DFT results

(10-10) wurtzite AlN surface (space group P63mc, No. 186), 8.1-Å-thick slab | HSE06+D3(BJ)-ATM | electron affinity: 2.6 eV; vs experimental value: AlN (P63mc): electron affinity = 1.9 eV